Simulation summary

Q: What does PBEsol give for YScIrZn [F-43m]?
A: The electronic DOS in a window of about ±0.2 eV centered on the Fermi energy is 0.551 states/eV per atom, the Fermi-surface average of vF is 5.388 10⁵ m/s, the G_VRH is 33.62 GPa, the Young's modulus (Voigt–Reuss–Hill average) is 91.84 GPa, the elastic stiffness constant C11 is 157.5 GPa and the elastic stiffness constant C12 is 92.50 GPa.

Q: What does Stillinger-Weber (force field) give for ordered ZnS0.4Te0.6 [Imm2]?
A: The G_VRH is 31.55 GPa, the Young's modulus (Voigt–Reuss–Hill average) is 83.86 GPa, the polycrystalline Poisson's ratio ν (Hill average) is 0.329, the polycrystalline P-wave velocity is 4.896 km s⁻¹, the S-wave velocity of the polycrystalline material is 2.470 km s⁻¹ and the Debye temperature from elastic constants is 282.5 K.

Task: estimate the MACE-MPA-0 (machine-learned potential) result for Mo2TiSi3 [Amm2] (-1.5% uniaxial strain along [010]).
Answer: min. optical phonon freq. at Γ (imag. as negative) 104.1 1/cm

Task: estimate the MS-B86bl result for tetragonal zirconia (+2% uniaxial strain along [001], other dimensions held).
Answer: energy relative to the unstrained structure 2.850 meV atom⁻¹ and uniaxial stress (tension positive) 4.412 GPa

Task: estimate the HSE06 result for Cu2ZnSnSeTe3 [Cm] (+1% biaxial strain in the (001) plane).
Answer: V/N 27.8 A^3/atom

Q: What does PBEsol give for CuZn2Ge [P63/mmc] (on the lattice of IrZn2Ge)?
A: The electronic DOS in a window of about ±0.2 eV centered on the Fermi energy is 0.314 states/eV per atom.

Task: estimate the PBEsol result for V4Fe [I4/m] (at 6 GPa).
Answer: cell length a 6.432 angstrom, c 2.869 angstrom, ρ 7.264 g/cc, avg. NN distance rNN 2.472 angstrom and mean distance d_avg of the 12 nearest atoms from the V site 2.615 angstrom

Task: estimate the HSE06 result for HfNbInAl [P4mm].
Answer: bulk elastic modulus 127 GPa

Task: estimate the HSE06 result for Mg6TiNb2Pb3 [C2/m].
Answer: formation energy 0.09 eV atom⁻¹

Q: What does PBEsol give for Mn2FeIn [P4/mmm]?
A: The V/N is 13.6 A^3/atom.

Task: estimate the LDA result for Sr2CaSe3 [P-3m1].
Answer: Debye temperature from elastic constants 293.3 K

Task: estimate the BEEF-vdW result for TiWGeSi3 [P4mm].
Answer: V/N 14.3 A^3/atom

Task: estimate the GFN1-xTB (tight binding) result for Si3GeSn2 [I-4m2] (+1% biaxial strain in the (001) plane).
Answer: V/N 25.9 A^3/atom

Q: What does rVV10 give for bismuthinite (bismuth sulfide) [Pnma]?
A: The calculated Eg is 1.21 eV.
In the lab, Bi2S3 (Pnma) shows a band gap of 1.3 eV (298 K).

Q: What does r2SCAN+rVV10 give for hafnium ditelluride [P6_3mc] (+2% biaxial strain in the (0001) plane)?
A: The energy relative to the unstrained structure is 6.157 meV atom⁻¹ and the half-trace of the in-plane stress tensor (compression negative) is 1.641 GPa.

Task: estimate the r2SCAN+D3(BJ) result for Bi3SbS4Te2 [Cm].
Answer: electron effective mass 0.30 m_e

Task: estimate the r2SCAN result for ordered Al0.5Ga0.5N [R3m] (-1.6% biaxial strain in the (0001) plane) (remark: without LO-TO splitting).
Answer: ω_max(Γ) 817 1/cm

Q: What does vdW-DF3-opt1 give for calcium iodide [R-3m]?
A: The V/N is 39.0 A^3/atom.

Q: What does PBEsol+SOC give for Cu3Ga [Fm-3m]?
A: The electronic DOS in a window of about ±0.2 eV centered on the Fermi energy is 0.268 states/eV per atom.

Task: estimate the LDA result for ordered Hf0.5Zr0.5SeTe [P2/m].
Answer: calculated Eg 0.00 eV

Task: estimate the rVV10 result for CrIrSe [Cmcm] (on the lattice of CrIrTe) (remark: without LO-TO splitting).
Answer: ω_max(Γ) 311 1/cm

Task: estimate the HSE06 result for VNbMoP3 [R3] (-0.8% biaxial strain in the (0001) plane).
Answer: electronic DOS in a window of about ±0.2 eV centered on the Fermi energy 0.408 states/eV per atom, energy relative to the unstrained structure 1.796 meV atom⁻¹ and half-trace of the in-plane stress tensor (compression negative) -2.424 GPa

Task: estimate the HSE06 result for Ba2SrP2O6 [C2/m].
Answer: calculated direct gap Eg,dir 1.045 eV

Q: What does optB88-vdW give for indium monoselenide [C2/m] (remark: doubtful: it relaxed to a cell whose proportions differ from the given one's by over 8%)?
A: The V/N is 27.5 A^3/atom.

Task: estimate the SevenNet-0 (machine-learned potential) result for Cu2CdGeS3Se [Cm].
Answer: G_VRH 19.42 GPa, Young's modulus (Voigt–Reuss–Hill average) 52.88 GPa, polycrystalline Poisson's ratio ν (Hill average) 0.361, polycrystalline P-wave velocity 4.322 km s⁻¹, S-wave velocity of the polycrystalline material 2.014 km s⁻¹ and Debye temperature from elastic constants 244.2 K

Task: estimate the PBEsol result for Na2LiRhH6 [P-3m1].
Answer: bulk elastic modulus 20 GPa

Task: estimate the HSE06 result for zinc-blende ZnO (+2.4% uniaxial strain along [001]).
Answer: min. optical phonon freq. at Γ (imag. as negative) 378.7 1/cm

Q: What does AM05 give for calcium orthostannate [Pbam]?
A: The min. optical phonon freq. at Γ (imag. as negative) is 105.6 1/cm.

Task: estimate the r2SCAN+SOC result for Cu2HgSnS3Te [Cm].
Answer: V/N 23.3 A^3/atom

Q: What does MS2 give for ordered In0.25Ga0.5Al0.25P [P-42m] (+1% biaxial strain in the (001) plane, other dimensions held)?
A: The energy relative to the unstrained structure is 2.383 meV atom⁻¹ and the half-trace of the in-plane stress tensor (compression negative) is 1.832 GPa.

Task: estimate the BEEF-vdW result for SrNiAuZn2 [Cmcm].
Answer: V/N 20.7 A^3/atom

Q: What does rVV10 give for Ti2Cu3Ga [P4/mmm]?
A: The formation energy is -0.08 eV atom⁻¹.